Simulation summary

Task: estimate the r²SCAN on HSE06 geometries result for Nb on Hf's site next to a vacancy of O in monoclinic HfO2 [P21/c] (charge -1, spin 1, on the O site with 4 Hf at a mean 2.20 Å, about C1 symmetry, nucleus: Hf with 7 O at 2.04 to 2.28 Å, 3.32 Å from the atom with the most spin).
Answer: spin-up minus spin-down electron count in the atom's Voronoi cell 0.007 electrons

Q: What does HSE06 give for S on C's site next to a vacancy of Si in 4H-SiC [P63mc] (4H polytype, charge 0, spin 1, on the hexagonal site of C and the hexagonal site of Si, about Cs symmetry, nucleus: Si with 4 C at 1.83 to 1.90 Å, 1.83 Å from the atom with the most spin, mean of 2 alike)?
A: The spin-up minus spin-down electron count in the atom's Voronoi cell is 0.001 electrons, the s-orbital spin population in the atom's PAW sphere is -0.003 electrons, the atomic p spin population ρ_p (PAW sphere) is -0.007 electrons and the d-orbital spin population in the atom's PAW sphere is 0.007 electrons.

Q: What does r²SCAN on HSE06 geometries give for a W_Hf-La_Hf pair in HfZrO₄ [#7] (polar orthorhombic phase, Hf and Zr in alternate (001) planes, charge -1, spin 1, about C1 symmetry, nucleus: Hf with 7 O at 2.04 to 2.24 Å, 3.46 Å from the atom with the most spin)?
A: The spin-up minus spin-down electron count in the atom's Voronoi cell is 0.004 electrons.